Calculations on Pb6SSe4Te in P3m1 with MVS (remark: doubtful) yield an electron effective mass of 0.19 m_e.

With MVS, we obtain for InAlO₃ in R3m, rhombohedral an electron effective mass of 0.30 m_e.

Calculations on LiScTe₂ in P3̄m1, trigonal with DFT-PBEsol yield an electron effective mass of 0.47 m_e.

Calculations on Na2LiAgAu2C6 in C2 with DFT-PBEsol (remark: doubtful) yield an electron effective mass of 0.33 m_e.

With DFT-PBEsol, we obtain for Lu₃AlC₂F₄ in Cm, monoclinic an electron effective mass of 0.65 m_e.

Calculations on Ba₂Zn₂O₂SeTe in P3m1, trigonal with SOGGA yield an electron effective mass of 0.20 m_e.

With mTASK, we obtain for AlB₂P₂As in Imm2, orthorhombic (remark: doubtful) an electron effective mass of 0.32 m_e.

With DFT-PBEsol, we obtain for ordered ZrS₀.₅Se₀.₅Te in R3m, rhombohedral (remark: doubtful: the gap is so narrow that the bands may be inverted) an electron effective mass of 0.76 m_e.

Calculations on Be₃CdTe₄ in Cm, monoclinic with DFT-r2SCAN yield an electron effective mass of 0.45 m_e.

Calculations on ordered Sn₀.₅Si₀.₅O₂ in P2/c, monoclinic with DFT-PBEsol yield an electron effective mass of 0.28 m_e.

With DFT-PBEsol, we obtain for ordered In₀.₆Ga₀.₄P₀.₈As₀.₂ in Imm2, orthorhombic an electron effective mass of 0.05 m_e.

Calculations on Ba4MgSe5 in R-3m with DFT-r2SCAN yield an electron effective mass of 0.45 m_e.

With DFT (LDA), we obtain for ordered Hg₀.₂Zn₀.₈S₀.₄Se₀.₆ in R3m, rhombohedral an electron effective mass of 0.07 m_e.

Calculations on MgPb₃S₄ in C2/m, monoclinic with r²SCAN+rVV10+SOC yield an electron effective mass of 0.29 m_e.

Calculations on ZnHfO₃ in R3c, rhombohedral with DFT-r2SCAN yield an electron effective mass of 0.41 m_e.

Calculations on MgBi₂Te₄ in R3̄m, rhombohedral with r²SCAN+D3(BJ) (remark: doubtful) yield an electron effective mass of 0.16 m_e.

With DFT-r2SCAN, we obtain for BaPbSe₂ in R3̄m, rhombohedral an electron effective mass of 0.26 m_e.

With DFT-r2SCAN, we obtain for Ag2CdHfS2Te2 in Fmm2 (remark: doubtful) an electron effective mass of 0.72 m_e.

With LMBJ, we obtain for Li₃AgI₄ in I4̄2m, tetragonal an electron effective mass of 0.44 m_e.

Calculations on SrSnSeTe in Pmm2, orthorhombic with OFR2 yield an electron effective mass of 0.36 m_e.

Calculations on SrWS₄ in I4₁/a, tetragonal with DFT-PBEsol yield an electron effective mass of 0.87 m_e.

With PBEsol+D3(BJ), we obtain for BeCd₄Se₅ in I4̄, tetragonal an electron effective mass of 0.08 m_e.

Calculations on LuGa3Al2P6 in P3m1 with DFT-r2SCAN yield an electron effective mass of 0.91 m_e.

With DFT-r2SCAN, we obtain for ordered LiIn₀.₅Ga₀.₅Se₂ in I4̄, tetragonal an electron effective mass of 0.26 m_e.

With optB86b-vdW, we obtain for BiSbSe₂Te in Cm, monoclinic an electron effective mass of 0.30 m_e.

Calculations on ordered In₀.₈Ga₀.₂P in I4̄, tetragonal with DFT-PBEsol yield an electron effective mass of 0.06 m_e.

Calculations on Ba₃BeN₂O in P4/mmm, tetragonal with DFT-HSE06 yield an electron effective mass of 0.50 m_e.

With TASK, we obtain for InGaAl3N5 in R3m an electron effective mass of 0.32 m_e.

With optB88-vdW, we obtain for NbIrPb in F-43m an electron effective mass of 0.22 m_e.

Calculations on RbBrF2 in R-3m with r²SCAN+D3(BJ) yield an electron effective mass of 1.14 m_e.

Calculations on RbCa₂TaO₅ in Immm, orthorhombic with r²SCAN+D3(BJ)-ATM yield an electron effective mass of 1.06 m_e.

With DFT-PBEsol, we obtain for LaAlTe₂ in Pm, monoclinic an electron effective mass of 0.37 m_e.